Simulation summary

Task: estimate the Stillinger-Weber (force field) result for monoclinic Cd6Se3TeS2 (P2, No. 3).
Answer: lowest zone-center optical phonon frequency (negative if imaginary) 36.24 1/cm

Task: estimate the r2SCAN meta-GGA result for monoclinic AgCuAl (C2/m, No. 12) (biaxially strained by +3% in the (001) plane, cell otherwise fixed) (remark: doubtful).
Answer: strain energy 19.90 meV per atom

Q: What does r2SCAN meta-GGA give for monoclinic Hf2Nb2Mo2C5 (Cm, No. 8) ((001)-plane biaxial strain: +0.8%)?
A: The density of states within about 0.4 eV of the Fermi energy is 0.338 states/eV per atom, the strain energy is 2.292 meV per atom and the mean biaxial stress (tension positive) is 3.750 GPa.

Q: What does MACE-MPA-0 (machine-learned potential) give for NbReGe2Si2 (Cm) (+1% biaxial strain in the (001) plane, other dimensions held)?
A: The strain energy is 3.476 meV per atom and the mean biaxial stress (tension positive) is 3.697 GPa.